First-principles data

| formula | symmetry | system | method | result |
|---|---|---|---|---|
| AsCl3 | R-3 | under 3 GPa pressure | HSE06+D3 | computed band gap 4.48 eV |
| TiNiSi3 | Cmmm | - | DFT (r2SCAN) | crystallographic density Dx 4.483 g/cm^3; average nearest-neighbor distance ⟨dNN⟩ 2.281 Å; a-axis lattice constant 3.825 Å; cell length b 20.09 Å; lattice parameter c 3.679 Å; mean distance d_avg of the 14 nearest atoms from the Ti site 2.894 Å |